Simulation summary

crystal	case	method	remark	zero-point vibrational energy (ZPVE) correction to the barrier height [eV]	kinetic prefactor (300 °C) [s⁻¹]
H diffusing outward at the Ir(111) surface	the most weakly bound atom of an adsorbed layer of 15.5 H atoms/nm² (9 per cell), with the others left on the surface, from its most stable site up to 2.15 Å deep to that on the surface	rev-vdW-DF2	not checked against measurements; a lower route may have been missed; rough, as the saddle is mainly a motion of other atoms	-0.04	9.9e+12